First-principles data

At the r2SCAN level, Mn2SnSe4 (Cmmm, #65) shows an a-axis lattice constant of 7.719 Å, a b of 10.91 Å, a unit-cell parameter c of 3.836 Å, a ρ_calc of 5.596 g/cm3 and an average nearest-neighbour interatomic distance of 2.706 Å.
According to PET-OMAD-S (machine-learned potential), SnHfO3 (R3m, #160) (-4.5% (0001) biaxial strain) has a mean atomic volume of 13.5 A^3/atom.
According to evGW@r2SCAN, Ca2TlInBr5Cl (P1, #1) has a calculated Eg (direct) of 6.040 eV.
According to LDA, ordered ScSe0.5S0.5 (R-3m, #166) has a formation energy of -2.03 eV per atom.